CN2OS2 [P212121] / GW (G₀W₀@PBEsol) / calculated minimum vertical band gap 4.821 eV
SnZr6Mg [#187] / DFT-LDA / mean density of states in a window of roughly ±0.2 eV centred on E_F 0.758 states/eV per atom
Mn3CoB2 [#42] / DFT (PBEsol) (remark: without LO-TO splitting) / maximum zone-center phonon frequency (no LO-TO splitting) 609 1/cm
SnGeSSe3 [#156] / rVV10 / bulk modulus B_0 36 GPa
BaN2 [#15] / PET-MAD-S 1.6 (machine-learned potential) / lowest zone-center optical phonon frequency (negative if imaginary) 89.06 1/cm
AuSn [Pnma] / HISS / mean density of states in a window of roughly ±0.2 eV centred on E_F 0.381 states/eV per atom
NiSc2InMg [#63] / DFT-LDA / mean density of states in a window of roughly ±0.4 eV centred on E_F 0.621 states/eV per atom
Ga3RhSr [#107] / DFT (PBEsol) / lowest zone-center optical phonon frequency (negative if imaginary) 82.38 1/cm / basal-plane ρ_e-ph at 300 K 22.98 uOhm cm / phonon resistivity ρ_ph parallel to c at T = 300 K 37.28 uOhm cm / electron-phonon mass enhancement parameter λ 0.669 / 300 K electron mean free path 4.896 nm
AlMn3Cr2 [#123], +3% (001) biaxial strain, out-of-plane dimension fixed / HSE06 hybrid DFT / mean density of states in a window of roughly ±0.2 eV centred on E_F 0.195 states/eV per atom / strain energy per atom 39.21 meV atom⁻¹ / average in-plane stress (tensile positive) 17.68 GPa
AuF3 [R-3m] / HSE12 / atomic volume 17.6 A^3/atom
VMg2O4 [#12] / rMS-RPBEl (remark: doubtful: it includes the strain energy of another functional's geometry) / formation energy from the elements -2.37 eV atom⁻¹
Pt2Ta [#63], uniaxial strain ε = +0.75% along [100] / DFT (PBEsol) / lowest zone-center optical phonon frequency (negative if imaginary) 59.77 1/cm
CrTi5Se6 [#162] / MACE-MPA-0 (machine-learned potential) / bulk modulus B_0 93 GPa
InTa3 [#123], +1.2% equibiaxial strain in (100) / MS2 / mean density of states in a window of roughly ±0.2 eV centred on E_F 0.547 states/eV per atom / Fermi velocity averaged over the Fermi surface 3.681 10⁵ m/s / strain energy per atom 3.784 meV atom⁻¹ / average in-plane stress (tensile positive) 2.762 GPa
FeHf4 [#87], P = 6 GPa / DFT (PBEsol) / atomic volume 18.0 A^3/atom
AuKSi2 [#123] / optPBE-vdW / atomic volume 41.5 A^3/atom